compound & system & theory & shortest bond from adsorbate Cu to surface Al [Å] & shortest bond from adsorbate Cu to surface Cu [Å] & shortest bond from adsorbate O to surface Al [Å] & shortest bond from adsorbate C to surface Al [Å] & Cu-O bond length within the adsorbate [Å] & longest O-C bond length within the adsorbate [Å] \\
\hline
Cu(CF3C(O)CC(CF3)O)(hfac) adsorbed on Al-terminated θ-CuAl2(001) & hfac: hexafluoroacetylacetonate & rev-vdW-DF2 & 2.47 & 2.65 & 1.81 & 2.00 & 2.18 & 1.52 \\